DFT results

With PBEsol, we obtain for Be₃AlC₂ [P6₃/mmc, #194] a volume of 8.2 Å³/atom.